First-principles data

Calculations on an O vacancy in amorphous In-W oxide (In:W = 5:1) with HSE06 (remark: a learned potential made the glass; probably too shallow; leaves out levels buried in the valence band) yield a σ(occupied KS defect level) over sites, q = 0 of 0.38 eV.
With HSE06 (relaxed in HSE06), we obtain for H interstitial in amorphous In-Ga-Mg-O (In:Ga:Mg = 1:1:1) (remark: a learned potential made the glass; not checked against measurements; leaves out levels buried in the valence band; some of its traps are shallow in r2SCAN, and may ionise in a larger cell) a σ(εKS) of the filled defect level over sites, charge -1, OH group with two trapped electrons nearby of 0.43 eV.